Simulation summary

compound	case	theory	closest bonding distance of adsorbate O to surface Hf [Å]	shortest hydrogen-to-acceptor distance, O-H···O, with the H from the adsorbate [Å]	maximum adsorption-induced O–H bond length change [Å]	maximum adsorption-induced C–O bond length change [Å]
EtOH adsorbed on hydroxylated monoclinic HfO2(001), with 7.6 bridging OH per nm²	adsorbed as the whole molecule, 0.95 per square nanometre	r2SCAN+rVV10	2.35	1.90	0.026	0.021